Computed values

bond-breaking step O3* → O2* + O* on oxygen-precovered ruthenium (10-15), 8.9 O nm⁻², surface cell area 1.35 nm² by optB88-vdW//rev-vdW-DF2 (remark: the same calculation in rev-vdW-DF2 missed its lab check on clean surfaces' barriers; the layer rearranges into a higher form than its reference, and a lower one may exist; the search may have missed a lower arrangement of the layer; the barrier may be far too high, as the top wasn't joined to the reactant; any barrier to entering the layer is left out; no saddle, as the path falls straight to the products) => highest energy on the proposed pathway, relative to the vapor-phase reactant -2.41 eV